Computed values

Crystal & Case & Method & O-H bond length within the adsorbate [Å] \\
\hline
CH$_{2}$CH$_{2}$OH adsorbed at Ru(0001) with 1.9 nm⁻² of pre-adsorbed chd & 1.59 nm² cell, chd: 1,3-cyclohexadiene & rev-vdW-DF2 & 0.99 \\